formula & space group & case & method & remark & result \\
\hline
C$_{20}$H$_{14}$S$_{2}$ & P2$_{1}$/c & at 2 GPa & SCC-DFTB+LJ (tight binding) & doubtful & m$_{h}$* (harmonic average over directions) 5.846 m₀ \\
ZrSnSi2O8 & I-4 & +1.5% biaxial strain in the (001) plane & DFT-r2SCAN & doubtful & m$_{h}$* (harmonic average over directions) 1.701 m₀ \\
Cs2 O6 Pt1 Te1 & P-3m1 & - & DFT-PBEsol & doubtful & m$_{h}$* (harmonic average over directions) 4.966 m₀ \\
C$_{13}$H$_{10}$N$_{4}$O$_{5}$ & C2 & - & HISS & doubtful & m$_{h}$* (harmonic average over directions) 4.346 m₀ \\
RbTaCl6 & C2/m & - & DFT-PBEsol & doubtful: it relaxed to a cell whose proportions differ from the given one's by over 8% & m$_{h}$* (harmonic average over directions) 1.692 m₀; Voigt–Reuss–Hill shear modulus 4.52 GPa; E$_{Hill}$ 11.92 GPa; Poisson's ratio (Voigt–Reuss–Hill average) 0.319; longitudinal sound speed in the polycrystalline material 2.200 km s⁻¹ \\
Hf1 S8 Sn1 Ti2 & P3m1 & at 2 GPa & rVV10 & doubtful: the gap is so narrow that the bands may be inverted & m$_{h}$* (harmonic average over directions) 0.725 m₀ \\
Au1 F2 Li1 & R-3m & - & DFT-PBEsol & - & m$_{h}$* (harmonic average over directions) 0.549 m₀; Voigt–Reuss–Hill shear modulus 22.88 GPa; E$_{Hill}$ 61.81 GPa; single-crystal elastic constant C11 100.5 GPa; single-crystal elastic constant C12 38.54 GPa \\
Ge1 Si5 & P-3m1 & +2% uniaxial strain along [0001], other dimensions held & DFT (LDA) & doubtful: the gap is so narrow that the bands may be inverted & m$_{h}$* (harmonic average over directions) 0.175 m₀ \\
Cd3 Mg1 Se6 Zn2 & Cm & -0.5% biaxial strain in the (001) plane & DFT-PBEsol & - & m$_{h}$* (harmonic average over directions) 0.255 m₀; strain-induced change in total energy 0.363 meV per atom; average in-plane normal stress (+ tensile, − compressive) -0.357 GPa \\
Cd1 K2 Si1 Te4 & Fmm2 & +0.75% biaxial strain in the (010) plane & DFT-PBEsol & - & m$_{h}$* (harmonic average over directions) 0.591 m₀; strain-induced change in total energy 0.494 meV per atom; average in-plane normal stress (+ tensile, − compressive) 0.330 GPa \\
C$_{20}$H$_{18}$ & C2 & +1.2% biaxial strain in the (001) plane & r2SCAN+rVV10 & - & m$_{h}$* (harmonic average over directions) 2.969 m₀; strain-induced change in total energy 0.018 meV per atom; average in-plane normal stress (+ tensile, − compressive) 0.090 GPa \\
N4 W1 Zn3 & I-42m & - & DFT-PBEsol & doubtful & m$_{h}$* (harmonic average over directions) 0.833 m₀ \\
Cd1 Hg1 Te4 Zn2 & Pm & +2.4% biaxial strain in the (001) plane & DFT-r2SCAN & - & m$_{h}$* (harmonic average over directions) 0.175 m₀; strain-induced change in total energy 8.571 meV per atom; average in-plane normal stress (+ tensile, − compressive) 1.791 GPa \\
F1 S1 Sc1 & Pmmn & - & rev-vdW-DF2 & doubtful & m$_{h}$* (harmonic average over directions) 0.592 m₀ \\
monoclinic AlNbO4 & C2/m & -0.8% uniaxial strain along [010] & DFT-PBEsol & - & m$_{h}$* (harmonic average over directions) 2.788 m₀; strain-induced change in total energy 0.729 meV per atom; uniaxial tensile stress (negative in compression) -2.257 GPa \\
Li2ZnGeS4 & Pmn21 & - & DFT-PBEsol & - & m$_{h}$* (harmonic average over directions) 0.774 m₀ \\
C1 O1 Te1 & R3m & at 0.5 GPa & r2SCAN+D3(BJ) & - & m$_{h}$* (harmonic average over directions) 1.351 m₀ \\
Al5 Ga1 In1 P7 & R3m & - & r2SCAN+rVV10 & - & m$_{h}$* (harmonic average over directions) 0.402 m₀ \\
C10H14O4Pd & P-1 & - & rVV10 & - & m$_{h}$* (harmonic average over directions) 2.046 m₀ \\
Li3GaH6 & C2/m & - & DFT-r2SCAN & - & m$_{h}$* (harmonic average over directions) 0.450 m₀ \\
Cd2Hg2S3Se & Pm & - & TASK & doubtful & m$_{h}$* (harmonic average over directions) 0.295 m₀ \\
C$_{5}$H$_{6}$N$_{2}$O$_{5}$ & P-1 & - & MGGAC & - & m$_{h}$* (harmonic average over directions) 2.249 m₀ \\
Mg1 O6 Sn2 Sr1 & R3 & on the lattice of MgCdSn2O6 & mBJ & doubtful & m$_{h}$* (harmonic average over directions) 3.453 m₀ \\
Al1 O8 Rb1 Se2 & P-3m1 & at 8 GPa & DFT-r2SCAN & doubtful & m$_{h}$* (harmonic average over directions) 2.964 m₀ \\